DFT results

At the MACE-MPA-0 (machine-learned potential) level, Mg4ZnS4Te in #82 (remark: without LO-TO splitting) shows a highest optical phonon frequency at Γ of 318 1/cm. According to r2SCAN meta-GGA, K2Ba2BiSb in #115 (biaxially strained by -1.5% in the (100) plane) (remark: without LO-TO splitting) has a highest optical phonon frequency at Γ of 131 1/cm. According to HSE06 hybrid DFT, hexagonal perovskite Ba5Ta4O15 (ε_[1-100] = +0.8%, uniaxial) (remark: without LO-TO splitting) has a highest optical phonon frequency at Γ of 876 1/cm. According to r2SCAN meta-GGA, Na2TlPSe4 in #121 (at p = 2 GPa) (remark: without LO-TO splitting) has a highest optical phonon frequency at Γ of 426 1/cm.